Simulation summary

r2SCAN meta-GGA gives the (1 0 1) BaSrZn surface (space group I4mm, #107) (top layer a half-occupied layer of Sr, then Zn) a work function of 2.77 eV.